With HSE06, we obtain for Sc replacing Si in α-quartz silica (space group P3₂21) (charge 0, spin 1/2, about C1 symmetry, nucleus: Si with 4 O at 1.59 to 1.67 Å, 1.67 Å from the atom with the most spin) (remark: HSE06, which gave the structure, may spread the hole too far; the isotropic part lacks core polarization) an isotropic ²⁹Si hyperfine coupling a of 33.7 MHz and an axial ²⁹Si hyperfine coupling b (A∥ = a + 2b) of -0.93 MHz.
With DD-PBE0 on HSE06 geometries, we obtain for C replacing Si next to C replacing Si in β-silicon nitride (space group P6₃/m) (charge -1, spin 1/2, about C1 symmetry, nucleus: Si with 4 N at 1.63 to 1.80 Å, 2.98 Å from the atom with the most spin) (remark: this charge is never the stable one; the isotropic part lacks core polarization) an isotropic ²⁹Si hyperfine coupling a of -46.4 MHz and an axial ²⁹Si hyperfine coupling b (A∥ = a + 2b) of -2.69 MHz.